At the HISS+SOC level, the (010) surface of BaLaAgS3 in P21/m (4.2 Å film) shows an electron affinity χ of 1.68 eV. According to DFT-HSE06, a (001)-oriented Ti2Nb surface in I4/mmm, No. 139 (4.4 Å film) (remark: doubtful: it includes the strain energy of another functional's geometry) has an E_surf of 1.69 J/m². At the DFT-PBEsol level, the (010) surface of AuTe2Cl in Cm (8.0 Å film) shows an electron affinity χ of 5.28 eV. At the r²SCAN+D4 level, CaFAt in P4/nmm, No. 129 shows a CBM effective mass of 0.26 m₀. According to HSE06+D3, a nanosheet of SrI2 (strontium diiodide) in R-3m, No. 166 (3 layers) has a theoretical minimum direct energy gap of 5.163 eV. According to DFT-HSE06, ZrTi2SiO8 in Cmmm has an average volume per atom of 10.2 Å^3/atom. According to PET-MAD-S 1.6 (machine-learned potential), Al_In in PdNi4In in F-43m, No. 216 (1 in 4) has a substitutional energy of -0.54 eV. At the DFT-r2SCAN level, a (001)-oriented Zr2AuC surface in Cmcm, No. 63 (9.3 Å film) shows a WF of 3.77 eV. At the DFT-r2SCAN level, V_Sr^{×} in Sr2ScRuO6 in C2/m, No. 12 (30-atom cell) (remark: not the ground state; doubtful) shows a total magnetization of the cell of 7 μ_B. At the DFT-r2SCAN level, ZrTi2Pd5 in Imm2, No. 44 shows an average distance from Zr to its 14 nearest neighbors of 2.961 Å. At the DFT-HSE06 level, a (110)-oriented K2MnHgCl6 surface in P-1, No. 2 (3.6 Å film) (remark: not the ground state; doubtful: the cells may differ in a second way, such as a distortion that only some of them made, so their differences needn't come from the stated change) shows a theoretical band gap E_g of 3.09 eV. According to DFT-r2SCAN, Hf4Zn2In5 in P2/m, No. 10 has an average distance from Hf to its 12 nearest neighbors of 3.057 Å. According to DFT-r2SCAN, a (001)-oriented TaV2N surface in C2/m, No. 12 (11.3 Å film) (remark: doubtful) has a D(E) averaged from about 0.2 eV below to about 0.2 eV above E_F of 0.605 states/eV per atom, a spin polarisation in the vicinity of the Fermi level of -4.24 % and a highest spin magnetic moment among all atomic sites of 2.191 μ_B. According to DFT-r2SCAN, a (100)-oriented Lu2Au2Sn surface in P42/mnm, No. 136 (11.6 Å film) has an E_surf of 1.35 J/m². At the DFT-HSE06 level, a (11-20)-oriented CuAl3 surface in R-3m, No. 166 (7.0 Å film) shows a D(E) averaged from about 0.2 eV below to about 0.2 eV above E_F of 0.273 states/eV per atom. At the DFT-r2SCAN level, a (11-20)-oriented ordered Cd0.2Hg0.4Zn0.4S surface in R3m, No. 160 (6.0 Å film) shows an electron affinity χ of 4.23 eV.